Calculated properties

## orthorhombic Cu₂SO₄ (Fddd)
r2SCAN results
density: 4.21 g/cm³
energy above competing phases: 73 meV/atom
cohesive energy: 4.13 eV/atom
expt.: density 3.605 g/cm³